{"compound": "PuBr3", "space_group": "Cmcm", "system": "sheet, 1 layer", "method": "rVV10", "heat of formation [eV per atom]": -1.88}